| Compound | Symmetry | System | Functional | Remark | Computed band gap [eV] | observed |
|---|---|---|---|---|---|---|
| PbB2F8 | P-3m1 | - | rev-vdW-DF2 | - | 5.67 | - |
| SO3 | P21/c | under +4.5% shear between [001] and [010] | HSE06+D3(BJ) | - | 7.50 | - |
| Mn3Fe3PtCo | P4mm | -0.75% (001) biaxial strain | PBEsol+DMFT | - | 0.00 | - |
| C20H8N2S4 | P21 | - | rev-vdW-DF2 | - | 1.71 | - |
| Pb2GeSi | R3m | - | vdW-DF-C09 | - | 0.00 | - |
| Ag2SnSSe2 | Cmc21 | under +1.12% shear between [010] and [100] | HSE06 | - | 0.92 | - |
| Cd4SeTeS2 | Amm2 | +1.6% biaxial strain in the (100) plane, other dimensions held | PBEsol+D3(BJ) | doubtful: the gap is so narrow that the bands may be crossed or inverted | 0.11 | - |
| minium (Pb3O4) | - | (100) biaxial strain, ε∥ = +2%, ε⊥ = 0 | r2SCAN | - | 1.45 | unstrained Pb3O4 (red lead, P42/mbc): band gap = 2.14 eV |
| C5N4 | R3c | at 2 GPa | DD-r2SCANH | - | 9.22 | - |
| Nb5Cr | Cmmm | - | HSE06 | - | 0.00 | - |
| Ca3NiMnO6 | R-3c | - | HSE06 | not the ground state | 4.07 | - |
| AgCd2AlS4 | C2 | - | HSE06 | - | 2.40 | - |